Simulation summary

## α-quartz silica, copper substitutional on silicon, charge -1, spin 1, about C2 symmetry, nucleus: O with 2 Si at 1.60 to 1.62 Å, 4.33 Å from the atom with the most spin, mean of 2 alike
r2SCAN on HSE06 geometries results
remark: in a test radical the isotropic part was over 25% off the all-electron value
isotropic ¹⁷O hyperfine coupling a: -3.76 MHz
axial ¹⁷O hyperfine coupling b (A∥ = a + 2b): -0.88 MHz

## monoclinic HfO2 [P21/c], N on O's site next to a vacancy of O, charge 0, spin 1/2, on the O site with 4 Hf at a mean 2.20 Å and the O site with 3 Hf at a mean 2.08 Å, about C1 symmetry, nucleus: O with 4 Hf at 2.15 to 2.28 Å, 6.05 Å from the atom with the most spin
r2SCAN on HSE06 geometries results
remark: in a test radical the isotropic part was over 25% off the all-electron value
isotropic ¹⁷O hyperfine coupling a: -10.3 MHz
axial ¹⁷O hyperfine coupling b (A∥ = a + 2b): -1.14 MHz

## θ-alumina [C2/m], aluminum vacancy defect adjacent to an oxygen vacancy defect, charge +1, spin 1, on the Al site with 4 O at a mean 1.77 Å and the O site with 3 Al at a mean 1.83 Å, about C1 symmetry, nucleus: O with 4 Al at 1.80 to 2.03 Å, 2.63 Å from the atom with the most spin
r2SCAN on HSE06 geometries results
remark: in a test radical the isotropic part was over 25% off the all-electron value
isotropic ¹⁷O hyperfine coupling a: -4.12 MHz
axial ¹⁷O hyperfine coupling b (A∥ = a + 2b): -3.25 MHz